Simulation summary

Task: estimate the mBJ result for ZrSnSi2O8 (space group I-4).
Answer: CBM effective mass 0.62 m_e

In the lab, unstrained AlAs (F-43m) shows an electron mass of 0.71 m_e (density-of-states, X minimum).
Q: What does DFT (PBEsol) give for wurtzite AlAs (space group P63mc) (+2% uniaxial strain along [0001])?
A: The CBM effective mass is 0.29 m_e.

Experiment gives unstrained InS (orthorhombic, Pnnm) an electron mass of 0.4 m_e.
Task: estimate the HSE06 hybrid DFT result for orthorhombic InS (space group Pnnm) (+3% uniaxial deformation along [100]).
Answer: CBM effective mass 0.57 m_e

Task: estimate the HLE16 result for rhombohedral B2Ga2N3P (space group R3m).
Answer: CBM effective mass 0.30 m_e

Task: estimate the r2SCAN meta-GGA result for K2Fe2AlGaH12 (space group C2) (+3% biaxial strain in the (001) plane, other dimensions held).
Answer: CBM effective mass 1.35 m_e

Task: estimate the DFT (PBEsol) result for ScBi3Al2O9 (space group C2/m) (remark: doubtful).
Answer: CBM effective mass 0.27 m_e

Q: What does optB88-vdW give for tetragonal AuCs2H5 (space group I4mm) (under biaxial strain of -2% in the (001) plane)?
A: The CBM effective mass is 0.66 m_e.

Task: estimate the rev-vdW-DF2 result for monoclinic S2Sb3ScSe2Te2 (space group Cm).
Answer: CBM effective mass 0.36 m_e

Task: estimate the optB88-vdW result for monoclinic As2S5 (space group C2/m).
Answer: CBM effective mass 0.32 m_e

Q: What does HSE06+D3(BJ) give for triclinic C6H9N5Pd (space group P-1) (under 4 GPa) (remark: doubtful)?
A: The CBM effective mass is 4.31 m_e.

Q: What does DFT (PBEsol) give for CsCuGeF6 (space group P312)?
A: The CBM effective mass is 0.66 m_e.

Task: estimate the DFT (PBEsol) result for BaCaNH (space group P63mc) (+2.4% uniaxial strain along [0001]) (remark: doubtful: two programs disagree under PBEsol).
Answer: CBM effective mass 3.80 m_e

Task: estimate the DFT (PBEsol) result for rhombohedral Ag6F8Sr (space group R-3) (remark: doubtful: it relaxed to a cell whose proportions differ from the given one's by over 8%).
Answer: CBM effective mass 0.68 m_e

Q: What does TASK give for orthorhombic CN (space group Pnnm) (remark: doubtful: the k-points may have missed a band edge, or a crossing of bands)?
A: The CBM effective mass is 0.84 m_e.

Q: What does PBEsol+D3(BJ) give for rhombohedral Ag6AsPS6 (space group R3) (remark: doubtful: it relaxed to a cell whose proportions differ from the given one's by over 8%)?
A: The CBM effective mass is 0.73 m_e.

As measured, unstrained InP (F-43m) has an electron mass of 0.08 m_e (300 K).
Q: What does r2SCAN meta-GGA give for cubic InP (space group F-43m) (applied [001]–[110] shear of +4.5%)?
A: The CBM effective mass is 0.07 m_e.